Computed values

At the scalar-relativistic CCSD(T) level, a two-atom system of uncharged Na and Nb in free space (lowest state found, E(AB) − E(A) − E(B)) (remark: not checked against measurements) shows an energy relative to the separated atoms at R = 1.2 Å of 38.34 eV, an energy relative to the separated atoms at R = 1.3 Å of 25.40 eV, an energy relative to the separated atoms at R = 1.4 Å of 16.82 eV and an energy relative to the separated atoms at R = 1.5 Å of 11.19 eV.
At the r2SCAN+rVV10 with HSE06 band edges level, Sc on Mo's site in 2H-MoS2 [P63/mmc] (remark: less sure for a partly filled d or f shell; a charge may not be stable; an unsure finite-size correction; this method missed its lab check) shows a (−2/−3) CTL above the VBM of 1.45 eV and a (−2/−3) CTL below the CBM of 0.03 eV.
At the optB88-vdW//rev-vdW-DF2 level, the (110) surface of PtSi [Pnma] (outer planes as cut: Si/Pt/Pt/Si at depths of 0.0/0.5/0.6/1.1 Å, axes: 5.7 × 3.6 × 6.0 Å) (remark: not checked against measurements) shows a surface formation energy of 1.5 J m⁻².
At the PBEsol level, rutile-phase TiO2 ((100) film strained 50% of the way to the lattice of IrO2, space group Pnn2, the ideal rutile cell's axes) (remark: not checked against measurements; functionals give different space groups) shows a lattice parameter a of 4.563 Å, a b-axis length of 4.533 Å, a unit-cell edge length c of 3.047 Å and a Vf.u. of 31.51 Å³.
At the PBEsol ΔSCF on r2SCAN+rVV10 geometries level, a C atom (in C6H10; bonded to 2 C, and to N of the surface) of reacted 3-hexyne (inserted into a surface Si-N bond) on amorphous Si3N4 bearing 4.3 NH2 groups and 4.3 NH groups per square nanometer (at a coverage of 0.86/nm²) (remark: not checked against measurements; one small patch, and a learned potential made the glass; the surface is metastable, as it has a lower form; other products may be lower) shows a core-level C 1s binding-energy shift (relative to C bonded to 2 C in gaseous hexyne) of -0.70 eV.
At the r2SCAN+rVV10 + spin-orbit coupling level, Mo on B's site in free-standing monolayer h-BN (remark: such values missed their lab check) shows a (+1/0) CTL above the VBM of 0.40 eV and an ε(+1/0) vs. vacuum of -5.64 eV.
According to RPBE, an O interstitial defect in Co [Fm-3m] (ferromagnetic phase, O at its ground-state site, 6 Co in its first shell, O2 gas as the oxygen source) (remark: this method missed its lab check on heats of solution) has a solution energy without ZPE correction of 0.16 eV and an E_sol (with ZPE) of 0.19 eV.
According to LDA, polar orthorhombic (Pca21) ZrO2 with Fe on 12.5% of the cation sites and compensating vacancies on 3.12% of the O sites (fully relaxed Zr28Fe4O62 supercell, one special quasi-random structure) (remark: not checked against measurements) has a lattice parameter a of 5.200 Å, a b-axis lattice constant of 4.999 Å and a cell parameter c of 5.028 Å.